DFT results

Task: estimate the r²SCAN result for Cu₂PtSc₂ in Immm, orthorhombic.
Answer: bandwidth of hyperbolic dispersion 0.00 eV and average imaginary part of the interband relative permittivity (800–2500 nm) 31